Co3Fe in Pm-3m, no. 221 by revPBE => net magnetization 1.89 μB per atom
half-Heusler MnPtSb by DFT-LDA => net magnetization 1.34 μB per atom [experiment: saturation moment per atom 1.3 μB (C1b, approximate value)]
MnGa2PbO6 in P-6m2, no. 187 by DFT (PBEsol) => net magnetization 0.39 μB per atom
CaZrCo10 in P6/mmm, no. 191 by r2SCAN meta-GGA => net magnetization 1.32 μB per atom
Mg2Cu2SiGeO8 in Imm2, no. 44, +3.6% biaxial strain in the (100) plane, other dimensions held by DFT (PBEsol) => net magnetization 0.14 μB per atom
HfV3O8 in Pmm2, no. 25 by DFT (PBE) => net magnetization 0.25 μB per atom
LaFe2SbO6 in R32, no. 155 by r2SCAN meta-GGA (remark: not the ground state) => net magnetization 0.95 μB per atom
cubic perovskite CaVO3 by r2SCAN meta-GGA (remark: doubtful) => net magnetization 0.20 μB per atom
Ni3Pt in P-6m2, no. 187, on the lattice of Ni3Fe by WC => net magnetization 0.53 μB per atom [experiment: unstrained Ni0.75Pt0.25 (alloy): saturation moment per atom 0.44 μB]
BaCr2Bi2O in P4/mmm, no. 123 by DFT (PBE) => net magnetization 0.99 μB per atom
MnFeCo2 in Imm2, no. 44, +2.4% biaxial strain in the (001) plane, other dimensions held by DFT (PBEsol) => net magnetization 2.25 μB per atom
ZnSn2CuO4 in P4mm, no. 99 by DFT (PBEsol) => net magnetization 0.00 μB per atom
V3CoP4O16 in Pm, no. 6 by r2SCAN meta-GGA => net magnetization 0.00 μB per atom
NiPtF6 in R-3, no. 148 by DFT (PBE) => net magnetization 0.25 μB per atom [experiment: saturation moment per atom 0.136 μB (LiSbF6 type, 4.2 K, magnetization vs 1/H)]
L12 PdFe3 in Pm-3m by DFT-LDA => net magnetization 1.97 μB per atom
Bi2RuFeO6 in R3, no. 146 by DFT (PBE) => net magnetization 0.39 μB per atom
cubic rubidium hexafluoromanganate(IV), +0.8% biaxial strain in the (111) plane by HSEsol => net magnetization 0.33 μB per atom
La2Co12P7 in P-6 by DFT (PBE) => net magnetization 0.25 μB per atom
MnSe in I-4m2 by SCAN => net magnetization 0.00 μB per atom
HfWTiO6 in Imm2, no. 44 by HSE06 hybrid DFT => net magnetization 0.22 μB per atom
TiV3O8 in Pmm2, no. 25 by HSE06 hybrid DFT => net magnetization 0.25 μB per atom
CoCu in R-3m, no. 166, +0.75% uniaxial strain along [11-20] by DFT (PBE) => net magnetization 0.79 μB per atom
RuMn3O8 in Pm, no. 6, -0.8% uniaxial strain along [100] by DFT (PBEsol) (remark: not the ground state; doubtful) => net magnetization 0.59 μB per atom
MnAu2 in I4/mmm, no. 139 by rSCAN => net magnetization 1.36 μB per atom [experiment: saturation moment per atom 1.16 μB (tetragonal, in a saturating field, field-induced ferromagnetic state, extrapolated to infinite field and 0 K, magnetization)]
AuCrTe2 in P-3m1, no. 164 by DFT (PBE) => net magnetization 0.00 μB per atom
FeSi (iron monosilicide) in P6/mmm, no. 191 by r2SCAN meta-GGA => net magnetization 0.74 μB per atom [experiment: FeSi (phase not stated): saturation moment per atom 0.1 μB (5 K, disordered alloy, per Fe atom, magnetisation measurements)]
face-centered cubic nickel by DFT (PBE) => net magnetization 0.63 μB per atom [experiment: saturation moment per atom 0.6 μB (fcc)]
CuRuCoNi in F-43m, no. 216 by DFT (PBEsol) => net magnetization 0.97 μB per atom
LaAgV2O6 in P4/mmm, no. 123 by WC => net magnetization 0.16 μB per atom
V6AlSb in Pm-3, no. 200, on the lattice of V6AlAs by DFT-LDA => net magnetization 0.00 μB per atom
cubic EuNbO3 by DFT-LDA => net magnetization 1.36 μB per atom
MoSb in P6_3/mmc, no. 194, on the lattice of CrSb by r2SCAN meta-GGA => net magnetization 0.89 μB per atom